Calculated properties

compound & symmetry & system & method & remark & result \\
\hline
amorphous indium gallium zinc oxide with an atomic ratio of In:Ga:Zn = 1:3:2 & - & Ga atom (bonded to 4 O; 3.93 Å from the defect) at interstitial H (charge -1; as H on metal; nearest metals Zn at 1.7 Å, Zn at 2.1 Å, Ga at 2.5 Å, In at 3.2 Å and Zn at 3.4 Å) & HSE06 on r²SCAN geometries & such values missed their lab check; a learned potential made the glass; usually not the lowest form at this charge & gallium-71 quadrupolar coupling C_Q -22.3 MHz \\
Pt(111)/w-Ga$_{0.67}$Sc$_{0.33}$N(0001)/Pt(111) capacitor in short circuit & - & monodomain layer 8 cation planes thick, lower-fraction cation ordered into zigzag chains, abrupt junctions, fcc Pt strained to be commensurate with the layer, plane index rising toward the interface P points to & r²SCAN+rVV10 & not checked against measurements & layer-resolved density of states at E$_F$ for cation layer 7 0.016 per eV per cation; layer-resolved density of states at E$_F$ for cation layer 8 0.039 per eV per cation \\
ligand-exchange reaction Rh(CH$_2$CHCH$_2$)$_3$(g) + SiH$_3$N(CH$_3$)$_2$(g) → Rh(CH$_2$CHCH$_2$)$_2$(N(CH$_3$)$_2$)(g) + SiH$_3$CH$_2$CHCH$_2$(g) & - & - & ωB97M-V//ωB97X-D3(BJ) & not checked against measurements & relative enthalpy ΔH of the singlet TS in step 1 of 2 at 298 K (separated reactants as zero) 119.1 kJ mol⁻¹ \\
PhEt adsorbed on Ru(10-11) & - & PhEt: ethylbenzene & detailed balance with unit sticking on r²SCAN+rVV10//rev-vdW-DF2 & the same calculation in rev-vdW-DF2 missed its lab check on binding energies & common logarithm of the desorption rate coefficient k$_{des}$ in s⁻¹ at 200 °C -16.3; common logarithm of the desorption rate coefficient k$_{des}$ in s⁻¹ at 300 °C -10.2; common logarithm of the desorption rate coefficient k$_{des}$ in s⁻¹ at 400 °C -5.9 \\
Y$_5$S$_7$ (yttrium sulfide) & C2/m, monoclinic & crystal structure from r²SCAN, cell edges b, c, a in order of increasing length & r²SCAN with spin–orbit coupling + Boltzmann transport with a constant mean free path & the same calculation in r2SCAN missed its lab check; so anisotropic that a polycrystal's value can lie far from the mean & apparent charge-carrier density from the modulus of the mean Hall constant at 295 K 1.69 ×10²² cm⁻³; Hall mobility per nm of mean free path at 295 K 0.575 cm²/(V s) \\
zincblende gallium(III) phosphide & F-43m, cubic & point defect $\mathrm{Ti_{Ga}}$, N$_{defect}$ = 1e20 cm^-3, charge state +1, free-carrier scattering omitted & r²SCAN + T-matrix and Boltzmann transport & this method missed its lab check on dopants that give free carriers; the defect's scattering is probably a little low & phonon thermal conductivity k$_{ph}$ at 300 K for a Casimir length of 20 nm 6.72 W m⁻¹ K⁻¹; phonon thermal conductivity k$_{ph}$ at 300 K for a Casimir length of 100 nm 15.2 W m⁻¹ K⁻¹; phonon thermal conductivity k$_{ph}$ at 300 K for a Casimir length of 1000 nm 30.2 W m⁻¹ K⁻¹ \\
amorphous indium gallium zinc oxide with an atomic ratio of In:Ga:Zn = 2:1:1 & - & O atom (bonded to 3 In; 3.22 Å from the defect) at interstitial H (charge +1; as a hydroxyl; nearest metals Zn at 2.5 Å, In at 2.7 Å, In at 2.8 Å, In at 3.2 Å and In at 3.2 Å) & r²SCAN & not checked against measurements; a learned potential made the glass; without the cell's charged background, about 0.2 eV higher per unit of positive charge; with the core hole its sign may differ & O 1s BE shift (initial state only) vs. mean O BE of the defect-free film 0.09 eV; O 1s binding energy shift without final-state effects, relative to the same atom in the absence of the defect 0.06 eV \\
gas-phase dissociation NtBu → tBu + N & - & parent molecule: tert-butylnitrene & B2GP-PLYP-D3(BJ)//ωB97X-D3(BJ) & not checked against measurements & bond strength (BDE, 0 K) 2.97 eV \\
amorphous In-Ga-Zn oxide (In:Ga:Zn = 1:1:4) & - & Zn atom (neighbours O at 2.02, 2.02, 2.02 and 2.02 Å; nearest metal Zn at 2.83 Å; 4.18 Å from the defect) at interstitial H (charge 0; as H on metal; nearest metals Zn at 1.8 Å, Zn at 1.9 Å, Zn at 2.9 Å, Zn at 2.9 Å and Ga at 3.2 Å) & LAK on r²SCAN geometries & a learned potential made the glass; this form is never the stable one in HSE06 & atomic s spin population ρ$_s$ in the PAW sphere -0.001 electrons; n$_p$↑ − n$_p$↓ within the atomic PAW sphere -0.001 electrons; local d spin magnetization in the PAW sphere 0.003 electrons \\
GeSi3 & P-4m2 & K on Si's site, an ordered alloy, on the 2g site with 2 Si + 2 Ge neighbours at a mean 2.38 Å, in the growth that favours it most, with chemical potentials relative to the elements of -0.58 eV for K and 0 eV for Si & r²SCAN with HSE06 band edges & not converged with the cell's size; the defect may not keep this charge in a larger cell; not checked against measurements & defect formation energy ΔH$_D$,q (q = +2, E$_F$ = E$_V$) 4.58 eV; defect formation energy ΔH$_D$,q (q = -3, E$_F$ = E$_V$) 8.41 eV \\
sodium zinc antimonide & P4/nmm, tetragonal & at the r2SCAN equilibrium geometry & LAK + Boltzmann transport with a constant mean free path & the same calculation in r2SCAN missed its lab check; its Fermi surface is small, so slight doping could change this greatly; it has a gap, or nearly one, in some functional, so may be no metal; so anisotropic that a polycrystal's value can lie far from the mean & low-field Hall coefficient R$_0$ for H ∥ a at T = 295 K 443 ×10⁻¹⁰ m³/C; R$_H$ (ordinary, B → 0, B ∥ c, T = 295 K, negative if electron-like) -84.2 ×10⁻¹⁰ m³/C; orientation-averaged normal Hall coefficient at 295 K (low field, negative for n-type conduction) 267 ×10⁻¹⁰ m³/C \\
gaseous SbCl2(NMe2)⁻ & - & doublet, anion of: dichloro(dimethylamido)antimony & ωB97X-D3(BJ) & - & zero-point energy 2.274 eV \\
single Cs atom on free-standing graphene with a C monovacancy & - & at its adsorption site & r²SCAN+rVV10 & - & Bader charge of Cs 0.89 e; local magnetic moment on the Cs atom from Hirshfeld partitioning 0.01 μB; spin moment of the whole cell (N↑ − N↓) 1 μB; minimum Cs–C separation 3.07 Å \\
the gas-phase ion-pair formation e⁻ + SiHBr2I → SiHBrI⁺ + Br⁻ + e⁻ & - & - & PBE0-D3(BJ)//ωB97X-D3(BJ) & not checked against measurements & thermochemical threshold at 0 K 8.05 eV \\
AsGaIn≡As• near Al$_2$O$_3$ on As-terminated In$_{0.5}$Ga$_{0.5}$As(001) & - & 1.3 Å into the In0.5Ga0.5As from interface 1, the upper As-terminated (001) face of In0.5Ga0.5As against Al2O3, total charge 0, reaction: As-H + HF → As-F + H2 & r²SCAN & one path at one site in one model; an end point may not be fully relaxed; the path dips below its start; not checked against measurements & energy of the reaction's starting structure, taking the isolated uncharged passivated site plus HF in vacuum as zero -0.12 eV \\
OH-covered Cu$_2$O(100) (5.6 bridging OH per nm²), a model for native Cu oxide & - & reaction O-[C4H12NSi]* + Ru(EtCp)2 → O-Ru(EtCp)* + [C4H12NSi]EtCp (Ru(EtCp)2 = bis(ethylcyclopentadienyl)ruthenium) at a full inhibitor layer of bis(dimethylamino)dimethylsilane (bound by SiMe2(NMe2)2 + H* → SiC4H12N* + C2H7N; 1.4 per nm²), A = 1.43 nm², P = 10 Pa & transition-state theory on optB88-vdW//r²SCAN+rVV10 & not checked against measurements; from a constrained structure, not a true saddle; the final products' energy is unknown; with estimated vibrations & log10 of the net rate per site in s⁻¹ at 150 °C, ignoring competing reactions -42.3; log10 of the net rate per site in s⁻¹ at 250 °C, ignoring competing reactions -34.5; log10 of the net rate per site in s⁻¹ at 350 °C, ignoring competing reactions -29.2 \\
amorphous InGaZnO4 of low density (4.75 g/cm³) & - & O atom (bonded to 1 In and 3 Zn; 3.71 Å from the defect) at interstitial H (charge +1; as a hydroxyl; nearest metals In at 2.6 Å, In at 2.6 Å, Zn at 2.8 Å, In at 2.8 Å and Zn at 3.0 Å) & HSE06 on r²SCAN geometries & such values missed their lab check; a learned potential made the glass & ¹⁷O quadrupolar coupling constant C_Q 3.00 MHz \\
amorphous In-Ga-Zn oxide (In:Ga:Zn = 1:1:2) & - & O atom (neighbours Ga at 1.82 Å (which has 4 O), Zn at 1.89 Å (4 O), Zn at 2.03 Å (4 O)), defect-free, quenched sample 3, 1 eV broadening, energy scale calibrated to ZnO's measured peak & r²SCAN with a full core hole & not checked against measurements; a learned potential made the glass & O K-edge peak absorption cross section (single peak) 1.24 Mb \\
isolated MgO(110) slab of 10 cation planes built from the B1 (Fm-3m) phase & - & in-plane cell optimized, areas taken as A$_0$ (as cut), no surface passivation & r²SCAN+rVV10 & not checked against measurements; the k-mesh can miss a band edge & mean electron affinity χ of the two faces, referenced to the bulk conduction band minimum 0.04 eV \\
NF$_3$ on Si(100)-(2×1) where every dimer carries one NH$_2$ on one atom and one H on the other, the NH$_2$ always on the same side of the row & - & associative (non-dissociative) adsorption at 0.85 nm⁻² & r²SCAN+rVV10 & at best metastable, as a reacted form is lower in r2SCAN+rVV10 & net charge of the adsorbed species by Bader partitioning -0.03 e; vacuum level shift ΔE$_{vac}$ due to adsorption 0.07 eV \\
WCoB & Pnma & r2SCAN structure, axes b < a < c & LAK & - & mean Fermi velocity v$_F$ 3.01 ×10⁵ m/s \\
Al(111) surface carrying 7.3 adsorbed iodine atoms per nm², with no termination before adsorption & - & reaction 1/2 I2(g) → I(surface), 0.83 nm² surface cell & RPBE//r²SCAN+rVV10 & r2SCAN+rVV10 missed its lab check; a rebuilt layer, which a real surface needn't reach & average reaction energy from zero to this coverage -0.96 eV; average reaction energy from 4.8 per nm² to this coverage -0.93 eV \\
HfO$_2$ in the polar orthorhombic Pca2_1 phase & - & (001) film, ε$_{biax}$ = +3%, homogeneous ferroelectric switching, layer-swapping path (polar to spacer, spacer to polar) & r²SCAN & not checked against measurements & c-axis spontaneous polarization, half the polarization change on switching 38.0 μC/cm2 \\
α-quartz SiO2 & P3221 & interstitial Ir, net spin 0 μB at charge -1 and 1 μB at charge -2, in a metastable form at charge -2 & r²SCAN & one vibration describes it poorly; one charge would lose its carrier to a band; from an extrapolated curve; such values missed their lab check & Huang-Rhys parameter for charge state -2, from the relaxed geometry of charge state -1 100 \\